Simulation summary

double perovskite Sr2GdNbO6 by r2SCAN -> average spin moment per Gd atom including induced moments 7 μB
CoCl2·6H2O [C2/m] by r2SCAN+U+rVV10 -> average spin moment per Co atom including induced moments 3 μB